Compound; System; Theory; Remark; Result
dried amorphous SiO2, with strained, exposed Si and 1.4 free OH per nm²; C atom (bonded to 2 O and C) of intact adsorbed EtCOOH, coverage 0.69 per nm²; HSE06 ΔSCF on r²SCAN+rVV10 geometries; "its lab check passed, but had no case like this; one small patch, and a learned potential made the glass; the surface is metastable, as it has a lower form; at best metastable, as a reacted form is lower; less sure, as electrons probably drifted into a level that the hole pulls down"; E_B(C 1s) (adsorbate-free surface E_vac = 0, calibrated to one experimental line) 296.23 eV
amorphous InGaZnO4 of low density (4.75 g/cm³); "O atom (bonded to 2 In, 1 Ga and 1 Zn; 3.53 Å from the defect) at an O vacancy (charge +2; the missing O was bonded to 3 In and 1 Ga; nearest metals In at 2.4 Å, In at 2.6 Å, Ga at 2.7 Å, In at 3.0 Å and Zn at 3.6 Å)"; r2SCAN; "not checked against measurements; a learned potential made the glass; the structure isn't a minimum in HSE06; includes a lasting rearrangement of the glass; without the cell's charged background, about 0.2 eV higher per unit of positive charge; with the core hole its sign may differ"; "initial-state O 1s core-level binding energy shift relative to the O average in the defect-free film 0.34 eV; initial-state ΔBE(O 1s) vs. the same atom without the defect 0.17 eV"